Calculations on monoclinic Sr3Ge2Si2 (space group C2/m) with r²SCAN yield a resistivity × MFP, worst axis of 91.1 ×10⁻¹⁶ Ω m².

With r²SCAN, we obtain for rhombohedral Zn17Al2 (space group R-3m) a resistivity × MFP, worst axis of 15.1 ×10⁻¹⁶ Ω m².

Calculations on orthorhombic PuBi2 (space group Cmcm) with r²SCAN+rVV10 yield a resistivity × MFP, worst axis of 88.1 ×10⁻¹⁶ Ω m².

Calculations on tetragonal CoPt6Cu (space group P4/mmm) with r²SCAN yield a resistivity × MFP, worst axis of 8.88 ×10⁻¹⁶ Ω m².

Calculations on monoclinic Sr2AlSn3 (space group Cm) with r²SCAN yield a resistivity × MFP, worst axis of 35.9 ×10⁻¹⁶ Ω m².

Calculations on orthorhombic Y6Ru5Pt (space group Immm) with r²SCAN yield a resistivity × MFP, worst axis of 13.4 ×10⁻¹⁶ Ω m².

With r²SCAN, we obtain for monoclinic K3Ba2CeO6 (space group C2/m) a resistivity × MFP, worst axis of 160 ×10⁻¹⁶ Ω m² and a spin polarization P of the electric current of -100 %.

Calculations on La3RuSn (space group Pm) with r²SCAN yield a resistivity × MFP, worst axis of 52.7 ×10⁻¹⁶ Ω m² and a spin polarization P of the electric current of 5 %.

Calculations on KTlAgCl4 (space group Cmcm) with r²SCAN+rVV10 yield a resistivity × MFP, worst axis of 326 ×10⁻¹⁶ Ω m².

With r²SCAN, we obtain for tetragonal Sc2Pd9Bi (space group P4/mmm) a resistivity × MFP, worst axis of 52.0 ×10⁻¹⁶ Ω m².

Calculations on orthorhombic Y6Ni2Al (space group Immm) with r²SCAN yield a resistivity × MFP, worst axis of 40.1 ×10⁻¹⁶ Ω m².

With r²SCAN, we obtain for orthorhombic Mg2Au8Al (space group Immm) a resistivity × MFP, worst axis of 16.4 ×10⁻¹⁶ Ω m².

Calculations on tetragonal Mg2TiIr5B2 (space group P4/mbm) with r²SCAN yield a resistivity × MFP, worst axis of 30.5 ×10⁻¹⁶ Ω m².

With r²SCAN, we obtain for monoclinic ZrPtSi3 (space group P2/m) a resistivity × MFP, worst axis of 46.1 ×10⁻¹⁶ Ω m².

Calculations on hexagonal MgMn6Si6 (space group P6/mmm) with r²SCAN yield a resistivity × MFP, worst axis of 36.7 ×10⁻¹⁶ Ω m².

Calculations on rhombohedral Ba2Cu2Zn15 (space group R-3m) with r²SCAN yield a resistivity × MFP, worst axis of 20.1 ×10⁻¹⁶ Ω m².